With r2SCAN with HSE06's shift, we obtain for melt-quenched amorphous Ge0.28Sb0.16Te0.56 (remark: a learned potential made the glass; this method failed a lab check: Tauc gap, between like materials) a calculated E_Tauc of 0.509 eV.
Calculations on melt-quenched amorphous Si0.61Mg0.39O1.61 with r2SCAN with HSE06's shift (remark: a learned potential made the glass) yield a calculated E_Tauc of 6.081 eV and a refractive index (633 nm) of 1.546.